formula  case  theory  remark  result
oxygen-vacancy–fluorine complex near the interface of an amorphous La$_2$O$_3$ film on amorphous SiO$_2$  1.8 Å into the amorphous La2O3 from interface 1  HSE06  one site in one model; this method missed its lab check  isotropic part of the 17O hyperfine tensor at the atom with the largest spin, charge state +2 -85.0 MHz
substitutional tin (Sn_In) with additional fluorine near the a-HfO$_2$/a-In$_2$O$_3$ heterointerface  6.6 Å into the amorphous In2O3 from interface 1  HSE06  one site in one model; the passivant doesn't stay bonded at the defect; this method missed its lab check  isotropic part of the 17O hyperfine tensor at the atom with the largest spin, charge state +1 -112.1 MHz